La4Mg2PdZn3 in Immm, #71
functional: r²SCAN
computed energy gap: 0.0 eV

Na3LuSnO5 in C2/m, start: r²SCAN
functional: GW (G₀W₀@r2SCAN)
computed energy gap: 5.3 eV

POIBr2 in P-1, #2
functional: HSE
computed energy gap: 3.6 eV

NaLiAl2Te4 in I-4, #82
functional: DD-RSH-CAM with spin-orbit coupling
computed energy gap: 3.5 eV

Ca2ScInS4 in Cmmm, #65
functional: HSE
computed energy gap: 1.2 eV

Pb3SiO5 in P1, #1
functional: HSE
computed energy gap: 3.3 eV

KNaCu2O4 in Pmmn
functional: r2SCAN+rVV10
computed energy gap: 1.0 eV

TlOF in Fddd
functional: HSE
computed energy gap: 0.7 eV

Li4SrN2 in I41/amd, #141
functional: HSE
computed energy gap: 1.9 eV

Ba(OH)2·H2O in Pmc21, #26
functional: r²SCAN
computed energy gap: 5.0 eV

Ca3Pd4B4C3 in I4/mmm, #139
functional: r2SCAN+rVV10
computed energy gap: 0.0 eV

Li4Ni3Fe4O11 in Cm
functional: r2SCAN+U
computed energy gap: 1.2 eV